Computed values

SevenNet-0 (machine-learned potential) run on CN2Ti2Zr [I4/mmm], biaxially strained by -1.5% in the (110) plane finished: average volume per atom = 10.7 Å³/atom
DFT (LDA) run on GaIn2N4Y [Pmm2] (remark: doubtful) finished: N(E) within ~0.2 eV of EF = 0.085 states/eV per atom
PBE0@PBE run on HgKO2Rb [I4mm], ε = +2.4% along [001], all other strain components zero finished: calculated smallest direct gap = 4.188 eV
DFT-HSE06 run on BaHfO6SrTi [P4/nmm], (001)-plane biaxial strain: -2.25%, cell clamped out of plane finished: calculated E_gap = 3.43 eV
MACE-MPA-0 (machine-learned potential) run on ordered In0.5Al1.5O3 [R32], R3 ordering, 38% unlike pairs finished: bulk modulus B = 208 GPa
PBE+D3 run on AsGa, shear strain of +1.5% between the [110] and [001] directions finished: strain-induced change in total energy = 0.887 meV per atom, τ = 0.781 GPa
DFT-PBEsol run on N6RuTa5 [R3], under 6 GPa finished: N(E) within ~0.4 eV of EF = 0.399 states/eV per atom
DFT-PBEsol run on ordered W0.5Mo0.5S2 [Pm], biaxially strained by +2.4% in the (001) plane finished: N(E) within ~0.4 eV of EF = 0.317 states/eV per atom